Calculated properties

r2SCAN meta-GGA predicts that Al₂InScCu₄S₄Se₄ in C2 (biaxial ε∥ = -2%, (100) plane) has a longest distance from Al to its first shell of neighbours of 2.391 Å and a strain normal to the (100) plane of 2.007 %.